{"compound": "2H-MoS₂", "system": "Hᵢ-V_Mo complex, 2H polytype, at the measured lattice, charge -3, atom: S with 1 H at 1.36 Å and 2 Mo at 2.43 Å, 1.4 Å from the defect", "method": "r2SCAN ΔSCF", "remark": "such values missed their lab check, which had only other elements", "final-state (screening) part of the S 2p shift (relative to the perfect crystal) [eV]": 0.31}